The (100) surface of HfTa3Si2 (space group Fmm2) was studied in r2SCAN, where its surface energy equals 2.63 J/m².

The (016) surface of Cd7Sb2Te4 (space group C2/c) was studied in r²SCAN+rVV10 (remark: perhaps lowered by a distortion), where its surface energy equals 0.39 J/m².

Sb2Te2S (space group R-3m) was studied in HSE06, where its computed least direct gap equals 0.47 eV and its computed band gap with spin-orbit coupling equals 0.16 eV.

CuH2S2O8(011) surface (space group P21/c) was studied in PBEsol, where its ionization potential equals 7.89 eV.

ordered Mg0.5Zn0.5GaAlTeSe3 (space group C2) was studied in r²SCAN+rVV10, where its energy of formation equals -0.83 eV per atom.

Ag3F (space group P63/mcm) was studied in r²SCAN+D3, where its computed band gap equals 0.00 eV.

Within r2SCAN, the (201) surface of TiRhSi (space group Pnma) is found to have a work function of 4.25 eV.

Within r2SCAN, Al3Mo (space group Immm) (without spin polarization) is found to have a density of 4.93 g/cm³, a cohesive energy of 4.39 eV/atom and a states at Fermi level of 0.822 per eV per atom.

Within r2SCAN, Pt3Ni (space group P-3m1) is found to have an energy of formation of -0.09 eV per atom.

Within r2SCAN, Th2LaCsO6(010) surface (space group P21/m) is found to have a semilocal ionisation energy of 3.46 eV and a semilocal electron affinity of -0.05 eV.

Nb5ZnS12 (space group P2/c) was studied in r²SCAN+rVV10, where its lowest optical vibration at Γ equals -42 cm⁻¹ and its highest vibration at Γ, without the longitudinal shift equals 405 cm⁻¹.

Be2MgN2 (space group P-3m1) was studied in r2SCAN, where its bulk modulus equals 197 GPa.